First-principles data

Cu2CdSnS2Se2 (C2) by DFT (r2SCAN) => shortest S–neighbor distance in the first coordination shell 2.282 Å, d_max from S to its first coordination shell 2.558 Å
In2Ga2SSe3 (Pm) by r²SCAN+D3(BJ) => shortest S–neighbor distance in the first coordination shell 2.372 Å, d_max from S to its first coordination shell 2.561 Å
InGaSTe (Pm) by DFT (PBEsol) => shortest S–neighbor distance in the first coordination shell 2.334 Å, d_max from S to its first coordination shell 2.567 Å
SbS2 (C2/m), +1% biaxial strain in the (001) plane, other dimensions held by r²SCAN+D3(BJ) (remark: doubtful: the cell may not be fully relaxed) => shortest S–neighbor distance in the first coordination shell 2.062 Å
In3Ga3SSe5 (Cm) by r²SCAN+D3(BJ) => shortest S–neighbor distance in the first coordination shell 2.362 Å, d_max from S to its first coordination shell 2.388 Å
Cs5K3S2Se2 (Cm) by DFT (r2SCAN) => shortest S–neighbor distance in the first coordination shell 3.321 Å, d_max from S to its first coordination shell 3.607 Å